| crystal | space group | system | theory | calculated band gap [eV] |
|---|---|---|---|---|
| Rh2ZnB | Cmcm | (110) surface, 11.2 Å film | HSE06 | 0.00 |
| tetragonal AuCu2 (0 0 1) surface | I41/amd, tetragonal | 5.7 Å slab | HISS | 0.00 |
| tetragonal Zr2NbAg | P4/mmm, tetragonal | - | HSE06 | 0.00 |
| trigonal Al4PAsSb2 (11-20) surface | P3m1, trigonal | 6.2 Å slab | optB88-vdW | 0.75 |
| BeCd2SeTe2 | I-4m2 | (100) surface, 4.2 Å film | HSE06 | 2.49 |
| rhombohedral Ti2V2CN3 (11-20) surface | R-3m, rhombohedral | 5.9 Å slab | HSE06 | 0.00 |
| monoclinic Nb2Mo2CN3 | P2/m, monoclinic | - | GGA-PBEsol | 0.00 |
| trigonal CoAuIn3 | P3m1, trigonal | - | r²SCAN | 0.00 |